r2SCAN+rVV10 run on In5Te3 (space group Cmcm) finished: photon-energy span of the hyperbolic band = 0.00 eV, C* (CIE L*C*h) = 2, CIELAB lightness = 82, redness (a*) = -1, b* = -2, plasma energy (minimum over polarisation directions) = 2.12 eV
r2SCAN run on orthorhombic WMo2 (space group Fmmm) finished: photon-energy span of the hyperbolic band = 0.00 eV, C* (CIE L*C*h) = 1, CIELAB lightness = 80.7, redness (a*) = 1, b* = 0.0, plasma energy (minimum over polarisation directions) = 7.59 eV
r2SCAN run on Lu2AuHg (space group Fm-3m) finished: photon-energy span of the hyperbolic band = 0.00 eV, C* (CIE L*C*h) = 2.4, CIELAB lightness = 73, redness (a*) = 1, b* = 2, plasma energy (minimum over polarisation directions) = 5.87 eV
r2SCAN run on tetragonal Pt5TlP (space group P4/mmm) finished: photon-energy span of the hyperbolic band = 0.00 eV, C* (CIE L*C*h) = 2, CIELAB lightness = 81, redness (a*) = -2, b* = 1, plasma energy (minimum over polarisation directions) = 3.29 eV
r2SCAN run on rhombohedral HfTaC2 (space group R-3m) finished: photon-energy span of the hyperbolic band = 0.00 eV, C* (CIE L*C*h) = 11, CIELAB lightness = 58, redness (a*) = 9, b* = -6, plasma energy (minimum over polarisation directions) = 6.35 eV
r2SCAN run on tetragonal ScHfTi2Sb2 (space group I4mm) finished: photon-energy span of the hyperbolic band = 0.00 eV, C* (CIE L*C*h) = 7, CIELAB lightness = 74.7, redness (a*) = 1, b* = 7, plasma energy (minimum over polarisation directions) = 1.55 eV
r2SCAN run on orthorhombic Dy3Co2Ga9 (space group Immm) finished: photon-energy span of the hyperbolic band = 0.00 eV, C* (CIE L*C*h) = 3, CIELAB lightness = 79, redness (a*) = -1, b* = 3, plasma energy (minimum over polarisation directions) = 1.52 eV
r2SCAN run on gamma-ZrH finished: photon-energy span of the hyperbolic band = 0.00 eV, C* (CIE L*C*h) = 2, CIELAB lightness = 74, redness (a*) = 2, b* = 0.0, plasma energy (minimum over polarisation directions) = 3.19 eV
r2SCAN+rVV10 run on tetragonal Sr4LaTe5 (space group I4/m) finished: photon-energy span of the hyperbolic band = 0.00 eV, C* (CIE L*C*h) = 12, CIELAB lightness = 47.9, redness (a*) = 0.00, b* = -12, plasma energy (minimum over polarisation directions) = 2.34 eV
r2SCAN run on ZrTa5C6 (space group C2/m) finished: photon-energy span of the hyperbolic band = 0.00 eV, C* (CIE L*C*h) = 28, CIELAB lightness = 75, redness (a*) = 9, b* = 26, plasma energy (minimum over polarisation directions) = 6.56 eV
r2SCAN run on hexagonal Hf2ZnN (space group P63/mmc) finished: photon-energy span of the hyperbolic band = 0.00 eV, C* (CIE L*C*h) = 5, CIELAB lightness = 77, redness (a*) = 5, b* = -1, plasma energy (minimum over polarisation directions) = 2.87 eV
r2SCAN+rVV10 run on orthorhombic Sc7In3 (space group Immm) finished: photon-energy span of the hyperbolic band = 0.00 eV, C* (CIE L*C*h) = 7, CIELAB lightness = 74, redness (a*) = 2, b* = 7, plasma energy (minimum over polarisation directions) = 1.62 eV
r2SCAN+rVV10 run on monoclinic Nd4AsTe3 (space group C2/m) finished: photon-energy span of the hyperbolic band = 0.13 eV, C* (CIE L*C*h) = 9, CIELAB lightness = 51, redness (a*) = 2, b* = -9, plasma energy (minimum over polarisation directions) = 3.01 eV
r2SCAN+rVV10 run on Ni2N (space group P4/mmm) finished: photon-energy span of the hyperbolic band = 0.00 eV, C* (CIE L*C*h) = 12, CIELAB lightness = 78, redness (a*) = -9, b* = 7, plasma energy (minimum over polarisation directions) = 4.47 eV
r2SCAN run on L21 Co2MnSn finished: photon-energy span of the hyperbolic band = 0.00 eV, C* (CIE L*C*h) = 6, CIELAB lightness = 75, redness (a*) = 0.00, b* = -6, plasma energy (minimum over polarisation directions) = 5.22 eV
r2SCAN run on cubic Zr6In2N (space group Fm-3m) finished: photon-energy span of the hyperbolic band = 0.00 eV, C* (CIE L*C*h) = 6, CIELAB lightness = 75.1, redness (a*) = -1, b* = -6, plasma energy (minimum over polarisation directions) = 1.97 eV